Calculated properties

Within LDA, polar orthorhombic (Pca21) HfO2 with Mg on 3.12% of the cation sites and Ta on 6.25% of the cation sites (stress-free, one quasi-random Hf29Ta2MgO64 cell, lowest unconstrained path found for polarization reversal in 32 formula units) (remark: not checked against measurements) is found to have a ferroelectric switching barrier of 54.5 meV per formula unit.

polar orthorhombic (Pca21) Hf0.5Zr0.5O2 with Sr on 3.12% of the cation sites, compensating vacancies on 1.56% of the O sites and uncompensated vacancies on 1.56% of the O sites (stress-free, one quasi-random Zr16Hf15SrO62 cell, uniform polarization reversal with the polar and spacer layers swapping roles) was studied in LDA (remark: not checked against measurements), where its ferroelectric switching barrier equals 49.5 meV per formula unit, its energy difference between the reversed and initial states at fixed dopant positions equals 25.6 meV per formula unit and its half of the polarisation reversal 2P_s along the c-axis equals 50.4 μC/cm2.

Within r2SCAN+rVV10, polar orthorhombic (Pca21) ZrO2 with Sc on 6.25% of the cation sites and H on 3.12% of the anion sites (stress-free, one quasi-random Zr30Sc2O62H2 cell, uniform polarization reversal with oxygen crossing the cation planes, through Pbcm) (remark: not checked against measurements) is found to have a ferroelectric switching barrier of 123.2 meV per formula unit, an energy difference between the reversed and initial states at fixed dopant positions of -0.1 meV per formula unit and a half of the polarisation reversal 2P_s along the c-axis of 65.4 μC/cm2.

polar orthorhombic (Pca21) Hf0.5Zr0.5O2 with Mg on 6.25% of the cation sites and Ta on 12.5% of the cation sites (stress-free, one quasi-random Hf13Zr13Ta4Mg2O64 cell, uniform polarization reversal with the polar and spacer layers swapping roles) was studied in r2SCAN (remark: not checked against measurements; another path to the same state is lower), where its ferroelectric switching barrier equals 41.8 meV per formula unit.